DFT (r2SCAN) predicts that the (001) face of Fe3N (space group C2221) (terminated by half a plane of N, with 3 Fe beneath) has a mean of the two principal surface stresses (tension positive) of 0.6 N/m.
RPA+ on HSE06's orbitals predicts that Ni migration by the interstitial mechanism in Si2N2O (orthorhombic, charge +1, unpaired electrons: 1) (remark: this method missed its lab check) has a [0 0 1] migration barrier of 0.17 eV.
r2SCAN with HSE06 band edges gives a Mg dopant on a Ho site (MgHo) in Ho2Si4CN6 (space group P21/c) (Wyck. 4e, frac. coords 0.17 0.07 0.91, defect's lowest-energy growth limit) (remark: further charges may be stable) a formation energy ΔE_f with the Fermi level at the center of the bandgap of 1.12 eV.
hybrid DFT (HSE06) predicts that a complex of a Ti dopant on a Hf site and a H interstitial defect (Ti_Hf–H_i) in ferroelectric orthorhombic HfO2 (remark: some electrons of Ti_Hf–H_i(-6) may be the host's own; Ti_Hf–H_i(-6) may not be converged) has a binding energy ((Ti_Hf–H_i)^-6 formed from Ti_Hf^-2 + H_i^-1 + 3 e⁻, isolated defects minus complex) of 0.50 eV.